First-principles data

## non-crystalline TiO$_{2}$ with 4.1 surface OH groups per square nanometer, reaction O-[C6H11]* + MoCl5 → O-MoCl4* + [C6H11]Cl at a full inhibitor layer of 3-hexyne (bound by hexyne + H* → C6H11*; 2.7 per nm²), less one molecule per cell,, 1.46 nm² supercell
r2SCAN+rVV10 results
remark: not checked against measurements; one patch of a glass that a learned potential made
energy change of reaction from isolated reactants to adsorbed products: -1.56 eV

## one O atom on free-standing monolayer 1H-MoS2 with O in place of one S of the upper face
RPBE-D3(0) on r2SCAN+rVV10 geometries results
remark: barely checked against measurements
binding energy at the most stable site (relative to the free atom, positive if bound): 3.42 eV
energy relative to ½ O2 (at its deepest site): -0.54 eV
energy relative to an adatom on the pristine sheet (at its deepest site): -0.01 eV